1. Al1 Ga1 In2 S6 (#146): r²SCAN orientationally averaged effective hole mass (harmonic average) 0.682 m_0